Calculated properties

crystal & case & theory & remark & quadrupole coupling C_Q of ⁷¹Ga [MHz] \\
\hline
amorphous InGaZnO4 (cooled at 270 K/ps) & Ga atom (bonded to 5 O; 3.61 Å from the defect) at an O vacancy holding two H (charge 0; as two H on metals; the missing O was bonded to 3 Zn; nearest metals Zn at 1.6 Å, Zn at 2.1 Å, Zn at 2.3 Å, Zn at 3.1 Å and In at 3.7 Å) & LAK on r2SCAN geometries & such values missed their lab check; a learned potential made the glass & 14.8 \\